According to HSE06, substitutional indium on the silver site (In(Ag)) (site 2 of 3) in Pd3Ag5 (Cmmm, no. 65) (1/20 substitution) has a ΔE_sub of -1.5 eV. At the HSE06 level, Ni4Au2CuAgPb8 (C2/m, no. 12) shows a N(E) within ~0.4 eV of E_F of 0.440 states/eV per atom. According to r2SCAN, the Sr2AuCu(0 1 0) surface (P21/m, no. 11) (film thickness 6.7 Å) has an avg. NN distance r_NN of 2.898 Å, a vertical distance between the film's topmost and bottommost nuclei of 4.588 Å and a shortest nearest-neighbor distance of 2.589 Å. At the r2SCAN+SOC level, the neutral silver vacancy (V(Ag)) in La5Ag2Sb (I4/mcm, no. 140) (32-atom supercell) shows a N(E) within ~0.4 eV of E_F of 1.180 states/eV per atom. At the optB88-vdW level, substitutional tin on the magnesium site (Sn(Mg)) (next to 3 Mg, 1 Pd and 3 Rh) in Mg6Rh2Pd (P-3m1, no. 164) (1/24 substitution) shows a N(E) within ~0.4 eV of E_F of 0.362 states/eV per atom. According to PBEsol, Be2In4SiGeN8 (Amm2, no. 38) has a directional harmonic mean hole mass ⟨1/m_h*⟩⁻¹ of 0.325 m0 and an excess enthalpy over a mechanical mixture of I-42m BeIn2SiN4 and I-42m BeIn2GeN4 of 3.092 meV per atom. At the B3PW91 level, substitutional arsenic on the selenium site (As(Se)) in KCuSe (P63/mmc, no. 194) (1/8 substitution) (remark: doubtful) shows a computed width of the largest electronic gap close to E_F of 1.196 eV. At the HSE06 level, Mg2ZrO4 (I41/amd, no. 141) shows a computed width of the largest electronic gap close to E_F of 6.215 eV and a computed energy gap between occupied and unoccupied states of 6.215 eV. At the r2SCAN level, substitutional germanium on the aluminum site (Ge(Al)) in SrAl2As2 (R-3m, no. 166) (1/14 substitution) shows a lattice parameter a of 4.065 Å, a length of lattice vector c of 26.09 Å, an average distance from the impurity site to the 4 nearest atoms of 2.606 Å and a volume change per atom of 0.382 %. According to PET-MAD-S 1.6+D3(BJ) (machine-learned potential), Be2Zn2TeSe3 (Pm, no. 6) has a polycrystalline shear modulus in the Voigt-Reuss-Hill approximation of 36.86 GPa, a VRH-averaged elastic modulus E of 92.94 GPa, an ω_max(Γ) of the simulation cell of 506.5 cm-1, an excess enthalpy over a mechanical mixture of Pmc21 BeZnTe2 and Pmc21 BeZnSe2 of 34.67 meV per atom, a Poisson's ratio (Voigt–Reuss–Hill average) of 0.261 and a longitudinal wave velocity of the polycrystalline aggregate of 4.718 km/s. At the BEEF-vdW level, a neutral native zinc interstitial (Zn(i)) in LaAg9Zn3 (P-1, no. 2) (26-atom simulation cell, with respect to the elemental phases) (remark: doubtful: it includes the strain energy of another functional's geometry) shows an E_f of 1.9 eV. According to HSE06, substitutional tin on the tungsten site (Sn(W)) in MnWN2 (P63/mmc, no. 194) (1/8 substitution) (remark: doubtful: it includes the strain energy of another functional's geometry) has a ΔE_sub of 7.3 eV. At the r2SCAN+D3(BJ)-ATM level, the neutral carbon vacancy (Vac(C)) in V3C (Pmmn, no. 59) (32-atom supercell) shows a N(E) within ~0.4 eV of E_F of 0.688 states/eV per atom. At the PET-OMat-S (machine-learned potential) level, the ScPtGe(0 0 1) surface (Pnma, no. 62) (film thickness 3.7 Å) shows an E_surf of 1.3 J m-2. According to HSE06, the (0001) surface of Ni2ZnAl2 (P-3m1) (9.7 Å film) (remark: doubtful: it includes the strain energy of another functional's geometry) has an E_surf of 1.7 J m-2. At the HSE06 level, Zn substituting for Mg (site 3 of 3) in Mg5Y3 (Cmmm) (1 in 20) shows a ΔE_sub of -0.4 eV.